DFT results

Q: What does AM05 give for BiRhO2S (P4mm)?
A: The calculated Eg is 0.00 eV.

Task: estimate the DFT-r2SCAN result for Nb2TaN3 (P-6m2).
Answer: formation enthalpy -1.37 eV per atom

Task: estimate the DFT-PBEsol result for In2PAs (P-4m2) (-3% biaxial strain in the (001) plane).
Answer: calculated Eg 0.00 eV

Q: What does DFT (LDA) give for In3Al2N4Sb (Cm)?
A: The density of electronic states g(E) within roughly 0.2 eV on either side of the Fermi level is 0.142 states/eV per atom.

Q: What does DFT-r2SCAN give for bismuth scandate (BiScO3) (R3m)?
A: The calculated lowest direct bandgap is 3.876 eV.

Task: estimate the DFT-PBEsol result for Ni3AgAl4 (Cmmm) (+0.75% biaxial strain in the (001) plane) (remark: doubtful).
Answer: energy relative to the unstrained structure 0.786 meV per atom

Task: estimate the HSEsol result for 1T-SnSSe.
Answer: calculated lowest direct bandgap 1.997 eV

Task: estimate the PET-OMat-S (machine-learned potential) result for Sn2GeSi7 (Cm) (-1% biaxial strain in the (010) plane).
Answer: energy relative to the unstrained structure 2.394 meV per atom and half-trace of the in-plane stress tensor (compression negative) -1.613 GPa

Task: estimate the PET-OMat-S (machine-learned potential) result for ZnCdSi2O6 (Cm) (+0.75% biaxial strain in the (010) plane).
Answer: energy relative to the unstrained structure 1.266 meV per atom and half-trace of the in-plane stress tensor (compression negative) 2.679 GPa

Q: What does PET-OMat-S (machine-learned potential) give for Ni3Cu3Al2 (R3m) (under an applied pressure of 3 GPa)?
A: The cell volume per atom is 11.6 A^3/atom.

Q: What does LAK give for MgCoF4 (Cmmm)?
A: The net magnetic moment μ is 0.50 Bohr magnetons per atom.

Q: What does DFT-r2SCAN give for NdFeAuSi3 (P-6m2)?
A: The spin polarization ratio near the Fermi energy is 0.83 % and the maximum site-projected spin moment is 2.978 μ_B.

Task: estimate the PBE+D3(BJ) result for Mg2ZnO3 (P-3m1) ((0001)-plane biaxial strain: +1%).
Answer: hole effective mass (harmonic mean over directions) 1.114 m_e, energy relative to the unstrained structure 2.011 meV per atom and half-trace of the in-plane stress tensor (compression negative) 3.517 GPa

Q: What does PET-OMat-S (machine-learned potential) give for LaYCo6Sn4 (P6/mmm) (remark: without LO-TO splitting)?
A: The highest Γ-point phonon frequency is 281 cm⁻¹.

Q: What does SevenNet-l3i5 (machine-learned potential) give for ordered MgIn0.5Al1.5O4 (R-3m) ((10-10) in-plane biaxial strain of -4.5%, no out-of-plane cell relaxation)?
A: The energy relative to the unstrained structure is 61.85 meV per atom and the half-trace of the in-plane stress tensor (compression negative) is -22.92 GPa.

Q: What does DFT (LDA) give for ordered SnSe0.4Te0.6 (R-3m) (uniaxial strain ∥ [0001]: -2.4%)?
A: The energy relative to the unstrained structure is 2.454 meV per atom and the uniaxial stress (tension positive) is -1.113 GPa.